Compound & Symmetry & Case & Functional & Remark & Result \\
\hline
rock-salt InP & Fm-3m & +1.6% uniaxial strain along [110] & hybrid DFT (HSE06) & - & DOS within ~0.2 eV of E$_F$ 0.419 states/eV per atom; Fermi velocity averaged over the Fermi surface 8.130 10⁵ m/s; E$_{strain}$ 1.200 meV/atom; tension-positive uniaxial stress 1.397 GPa \\
La$_3$B$_2$C$_2$N$_2$ & C2/m & -0.5% biaxial strain parallel to (100) & DFT (PBEsol) & - & DOS within ~0.2 eV of E$_F$ 0.221 states/eV per atom; E$_{strain}$ 0.461 meV/atom; direction-averaged in-plane stress σ$_{ip}$ (positive for tension) -0.900 GPa \\
Ta2Si & I4/mcm & - & DFT (PBEsol) & - & DOS within ~0.2 eV of E$_F$ 0.551 states/eV per atom \\
ZrTaGa4 & P6/mmm & - & hybrid DFT (HSE06) & - & DOS within ~0.2 eV of E$_F$ 0.679 states/eV per atom \\
TiMoS2Se2 & P3m1 & -1.5% uniaxial strain along [11-20] & r²SCAN+D3(BJ) & - & DOS within ~0.2 eV of E$_F$ 0.225 states/eV per atom; E$_{strain}$ 2.081 meV/atom; tension-positive uniaxial stress -2.369 GPa \\
LuFeZn$_4$ & F$\bar{4}$3m & - & DFT (PBEsol) & - & DOS within ~0.2 eV of E$_F$ 0.582 states/eV per atom; spin polarization P close to the Fermi level -93.31 %; G$_H$ 64.18 GPa; E$_{VRH}$ 161.8 GPa; second-order elastic constant C$_{11}$ 191.2 GPa; second-order elastic constant C$_{12}$ 73.33 GPa \\
BaIrGeO6 & P312 & -1% biaxial strain in the (0001) plane & DFT (PBEsol) & - & DOS within ~0.2 eV of E$_F$ 0.603 states/eV per atom; spin polarization P close to the Fermi level 32.69 %; maximum local spin moment 1.030 μ_B \\
Cr$_2$Zn$_2$CoNi & Amm2 & - & WC & - & DOS within ~0.2 eV of E$_F$ 0.510 states/eV per atom \\
YTiCu$_6$ & Pmm2 & - & hybrid DFT (HSE06) & - & DOS within ~0.2 eV of E$_F$ 0.437 states/eV per atom \\
Y$_2$ScInN & P4/mmm & - & BEEF-vdW & - & DOS within ~0.2 eV of E$_F$ 0.492 states/eV per atom; G$_H$ 66.76 GPa; E$_{VRH}$ 160.8 GPa; second-order elastic constant C$_{11}$ 182.7 GPa; second-order elastic constant C$_{12}$ 33.47 GPa; second-order elastic constant C$_{13}$ 53.18 GPa \\
Pd$_3$Ag$_2$Bi & Cmmm & - & optB88-vdW & - & DOS within ~0.2 eV of E$_F$ 0.419 states/eV per atom \\
ErCuO$_3$ & R$\bar{3}$c & - & DFT (r2SCAN) & not the ground state & DOS within ~0.2 eV of E$_F$ 0.226 states/eV per atom; spin polarization P close to the Fermi level 0.26 %; maximum local spin moment 2.906 μ_B \\
MoWCo$_4$Ni$_2$ & Cmmm & +2.4% biaxial strain parallel to (010) & WC & - & DOS within ~0.2 eV of E$_F$ 1.223 states/eV per atom \\
CsMnOSe & P4/nmm & - & r²SCAN+rVV10 & not the ground state & DOS within ~0.2 eV of E$_F$ 0.845 states/eV per atom; spin polarization P close to the Fermi level 99.79 %; maximum local spin moment 4.179 μ_B \\
Nb2SSeTe2 & P3m1, trigonal & - & LDA (VWN) & - & DOS within ~0.2 eV of E$_F$ 0.927 states/eV per atom \\
MnCoPd$_2$Ni$_2$ & P2/m & ε = +1.5% along [010], all other strain components zero & hybrid DFT (HSE06) & - & DOS within ~0.2 eV of E$_F$ 0.222 states/eV per atom; spin polarization P close to the Fermi level -13.31 %; maximum local spin moment 4.147 μ_B \\
Sr$_2$LiAuIn$_4$ & Amm2 & - & r²SCAN+rVV10 & - & DOS within ~0.2 eV of E$_F$ 0.382 states/eV per atom \\
MoTi$_2$Se$_3$Te$_3$ & P3m1 & - & SG4 & - & DOS within ~0.2 eV of E$_F$ 0.425 states/eV per atom \\
NdGeSi & Cmcm & - & DFT (PBEsol) & - & DOS within ~0.2 eV of E$_F$ 2.177 states/eV per atom; spin polarization P close to the Fermi level 64.44 %; maximum local spin moment 3.108 μ_B \\
Y$_4$Zn$_3$Ga & R$\bar{3}$m & under uniaxial strain of +3.6% in the [1$\bar{1}$00] direction & DFT (LDA) & - & DOS within ~0.2 eV of E$_F$ 0.969 states/eV per atom \\
Ta$_2$Se$_3$ & P2$_1$/m & - & DFT (PBEsol) & - & DOS within ~0.2 eV of E$_F$ 0.380 states/eV per atom \\
Ga$_2$S$_2$Se & R$\bar{3}$m & lattice fixed to that of Sc$_2$S$_2$Se & DFT (LDA) & - & DOS within ~0.2 eV of E$_F$ 0.222 states/eV per atom \\
MgIn$_2$ & I4/mmm & under uniaxial strain of +4.5% in the [110] direction & DFT (r2SCAN) & - & DOS within ~0.2 eV of E$_F$ 0.413 states/eV per atom; Fermi velocity averaged over the Fermi surface 12.02 10⁵ m/s; tension-positive uniaxial stress 1.153 GPa \\
VPd$_5$ & Cmmm & -2.4% biaxial strain parallel to (100) & DFT (PBEsol) & - & DOS within ~0.2 eV of E$_F$ 0.982 states/eV per atom; spin polarization P close to the Fermi level 19.16 %; maximum local spin moment 0.392 μ_B; E$_{strain}$ 12.95 meV/atom; direction-averaged in-plane stress σ$_{ip}$ (positive for tension) -6.474 GPa \\
CaLa$_2$Ag$_6$ & P6/mmm & ε = -2.4% along [11$\bar{2}$0], all other strain components zero & DFT (PBEsol) & - & DOS within ~0.2 eV of E$_F$ 0.780 states/eV per atom; E$_{strain}$ 4.741 meV/atom; tension-positive uniaxial stress -2.846 GPa \\
Ta$_2$AgCo$_3$Ni$_2$ & Cmmm & - & DFT (r2SCAN) & - & DOS within ~0.2 eV of E$_F$ 0.309 states/eV per atom; G$_H$ 111.2 GPa; E$_{VRH}$ 286.9 GPa; ν (Hill average) 0.290; isotropic aggregate V$_P$ 5.474 km/s; v$_t$ (polycrystal) 2.978 km/s \\
Ba$_2$TlP$_2$ & Cmc2$_1$ & - & DFT (PBEsol) & doubtful & DOS within ~0.2 eV of E$_F$ 0.305 states/eV per atom \\
Nb$_5$Se$_3$S & Cm & - & DFT (PBEsol) & - & DOS within ~0.2 eV of E$_F$ 0.534 states/eV per atom \\
TaPd$_2$Au & R$\bar{3}$m & - & DFT (r2SCAN) & - & DOS within ~0.2 eV of E$_F$ 0.620 states/eV per atom; Fermi velocity averaged over the Fermi surface 5.800 10⁵ m/s; G$_H$ 48.39 GPa; E$_{VRH}$ 132.8 GPa; second-order elastic constant C$_{11}$ 245.2 GPa; second-order elastic constant C$_{12}$ 150.6 GPa \\
YIrGe$_2$ & Cmcm & - & DFT (PBEsol) & - & DOS within ~0.2 eV of E$_F$ 0.418 states/eV per atom \\
Cd2Pb2Sb3P & C2 & on the lattice of Cd2Ge2Sb3P & DFT (LDA) & - & DOS within ~0.2 eV of E$_F$ 0.479 states/eV per atom \\
Sc$_4$As$_2$PSe & P4/mmm & - & HISS & - & DOS within ~0.2 eV of E$_F$ 0.175 states/eV per atom; G$_H$ 70.25 GPa; E$_{VRH}$ 170.8 GPa; second-order elastic constant C$_{11}$ 222.2 GPa; second-order elastic constant C$_{12}$ 39.20 GPa; second-order elastic constant C$_{13}$ 39.49 GPa \\